Simulation summary

crystal, symmetry, system, theory, computed band gap [eV]
HfZrO4, Pmmn, "(010) surface, 3.6 Å film", HSE06@PBE, 5.54